Calculated properties

Ba2KO (space group Cmme, #67) | r2SCAN+rVV10 | V/N 55.5 Å^3/atom